First-principles data

Calculations on allabogdanite (diiron phosphide) [Pnma, #62] with DFT-r2SCAN yield a transport spin polarization of 36 %, a smallest principal value of the plasma frequency tensor of 1.52 eV, a largest plasma energy ħω_p along any direction of 1.57 eV, a ρ × λ of 51.0 10⁻¹⁶ Ω m², a product of bulk resistivity and mean free path along the most favourable axis of 48.6 10⁻¹⁶ Ω m² and a ρλ along the worst axis of 55.0 10⁻¹⁶ Ω m². Calculations on YCo5 [P6/mmm] with DFT-r2SCAN yield a transport spin polarization of 60 %, a smallest principal value of the plasma frequency tensor of 3.88 eV, a largest plasma energy ħω_p along any direction of 4.35 eV, a ρ × λ of 11.6 10⁻¹⁶ Ω m², a product of bulk resistivity and mean free path along the most favourable axis of 11.5 10⁻¹⁶ Ω m² and a ρλ along the worst axis of 11.6 10⁻¹⁶ Ω m². With DFT-r2SCAN, we obtain for Fe2PtGe [F-43m, #216] a transport spin polarization of 84 %, a smallest principal value of the plasma frequency tensor of 5.68 eV, a largest plasma energy ħω_p along any direction of 5.68 eV, a ρ × λ of 11.9 10⁻¹⁶ Ω m², a product of bulk resistivity and mean free path along the most favourable axis of 11.9 10⁻¹⁶ Ω m² and a ρλ along the worst axis of 11.9 10⁻¹⁶ Ω m². Calculations on Mn3GaN [Pm-3m] with DFT-r2SCAN yield a transport spin polarization of 16 %, a smallest principal value of the plasma frequency tensor of 4.47 eV, a largest plasma energy ħω_p along any direction of 4.47 eV, a ρ × λ of 11.4 10⁻¹⁶ Ω m², a product of bulk resistivity and mean free path along the most favourable axis of 11.4 10⁻¹⁶ Ω m² and a ρλ along the worst axis of 11.4 10⁻¹⁶ Ω m². With DFT-r2SCAN, we obtain for Fe2N (diiron nitride) [P-1, #2] a transport spin polarization of -45 %, a smallest principal value of the plasma frequency tensor of 2.00 eV, a largest plasma energy ħω_p along any direction of 2.20 eV, a ρ × λ of 22.3 10⁻¹⁶ Ω m², a product of bulk resistivity and mean free path along the most favourable axis of 20.9 10⁻¹⁶ Ω m² and a ρλ along the worst axis of 24.2 10⁻¹⁶ Ω m². With DFT-r2SCAN, we obtain for TiNiSi-type MnCoGe a transport spin polarization of 98 %, a smallest principal value of the plasma frequency tensor of 2.63 eV, a largest plasma energy ħω_p along any direction of 2.93 eV, a ρ × λ of 34.7 10⁻¹⁶ Ω m², a product of bulk resistivity and mean free path along the most favourable axis of 31.4 10⁻¹⁶ Ω m² and a ρλ along the worst axis of 43.4 10⁻¹⁶ Ω m². With DFT-r2SCAN, we obtain for FeNi3N [Pm-3m] a transport spin polarization of 6 %, a smallest principal value of the plasma frequency tensor of 3.56 eV, a largest plasma energy ħω_p along any direction of 3.56 eV, a ρ × λ of 10.4 10⁻¹⁶ Ω m², a product of bulk resistivity and mean free path along the most favourable axis of 10.4 10⁻¹⁶ Ω m² and a ρλ along the worst axis of 10.4 10⁻¹⁶ Ω m². Calculations on Mn2RhPd [Fm-3m, #225] with DFT-r2SCAN yield a transport spin polarization of 24 %, a smallest principal value of the plasma frequency tensor of 4.65 eV, a largest plasma energy ħω_p along any direction of 4.65 eV, a ρ × λ of 15.3 10⁻¹⁶ Ω m², a product of bulk resistivity and mean free path along the most favourable axis of 15.3 10⁻¹⁶ Ω m² and a ρλ along the worst axis of 15.3 10⁻¹⁶ Ω m².